Simulation summary

reaction Mo(C₂H₄)(CO)₃(g) → Mo(CO)₃(g) + C₂H₄(g) / CCSD(T)//ωB97X-D3(BJ) (remark: not checked against measurements) / D_0: 1.26 eV
gas-phase dissociation Co(acac)(C4H6) → Co(acac) + 1,3-C4H6, acac: acetylacetonato, ligand: butadiene / r2SCAN-D4//ωB97X-D3(BJ) (remark: not checked against measurements) / D_0: 2.42 eV
gas-phase dissociation SePhCl → SePh + Cl / r2SCAN-D4//ωB97X-D3(BJ) (remark: not checked against measurements) / D_0: 2.47 eV
gas-phase fragmentation PdF(acac) → PdF + acac, acac: acetylacetonato / PBE0-D3(BJ)//ωB97X-D3(BJ) (remark: not checked against measurements) / D_0: 2.78 eV
the gas-phase dissociation Ti(NHMe)(NMe2)3 → Ti(NMe2)3 + NHMe / ωB97M-V//ωB97X-D3(BJ) (remark: not checked against measurements) / D_0: 3.46 eV
gas-phase dissociation Se(OiPr)2 → Se(OiPr) + OiPr / ωB97M-V//ωB97X-D3(BJ) (remark: not checked against measurements) / D_0: 2.44 eV
the gas-phase dissociation CHF2CF2CHF2 → CHF2CFCHF2 + F, parent molecule: 1,1,2,2,3,3-hexafluoropropane / CCSD(T)//ωB97X-D3(BJ) (remark: not checked against measurements) / D_0: 5.06 eV
gas-phase dissociation LaCl3(PMe3) → LaCl3 + PMe3 / ωB97M-V//ωB97X-D3(BJ) (remark: not checked against measurements) / D_0: 1.22 eV
gas-phase dissociation NbO(OH)(OiPr)2 → Nb(OH)(OiPr)2 + O / ωB97M-V//ωB97X-D3(BJ) (remark: not checked against measurements; a ground state's spin is unsure) / D_0: 7.58 eV
gas-phase dissociation BMe2(acac) → BMe(acac) + CH3, acac: acetylacetonato / r2SCAN-D4//ωB97X-D3(BJ) (remark: not checked against measurements) / D_0: 2.03 eV